Computed values

Q: What does TASK give for PbZnSe₂ (space group Pmn2₁)?
A: The computed min. direct gap is 2.705 eV.

Q: What does HSE06 give for GaPOS3 (space group P1)?
A: The computed Eg is 4.17 eV.

Task: estimate the HSE06 result for Li2ZnGeTe4 (space group I-42m).
Answer: computed min. direct gap 1.324 eV

Task: estimate the PBEsol result for Bi₆WO₁₂ (space group R3̄) (shear strain of +1.5% between the [11̄00] and [112̄0] directions).
Answer: static εr 58.4

Task: estimate the PBEsol result for Ag₂TlBiCl₆ (space group R3) ((0001) plane strained biaxially by +1%).
Answer: computed Eg 2.41 eV

Task: estimate the HSE06 result for Ba₄Ag₃AuAs₂P₂ (space group Imm2).
Answer: computed Eg 0.39 eV

Q: What does LDA (VWN) give for MgY₂Rh₂ (space group Immm)?
A: The mean density of states in a window of roughly ±0.2 eV centred on EF is 0.533 states/eV per atom.

Q: What does PBEsol give for SrN6 (space group Fddd) (at 5 GPa)?
A: The frequency of the lowest Γ-point optical mode (negative values denote imaginary frequencies) is -37.31 1/cm.